According to r²SCAN on HSE06 geometries, Ca on Zr's site next to a vacancy of O in monoclinic ZrO2 (space group P21/c) (charge -1, spin 1/2, on the O site with 3 Zr at a mean 2.09 Å, about C1 symmetry, nucleus: Zr with 7 O at 2.06 to 2.27 Å, 3.4 Å from the atom with the most spin) (remark: hardly checked against measurements for such a metal; the orbital term is left out, and may be large; the isotropic part lacks core polarization; in a test radical the isotropic part was over 25% off the all-electron value) has an axial hyperfine parameter b of ⁹¹Zr (defined by A∥ = a + 2b) of 0.45 MHz.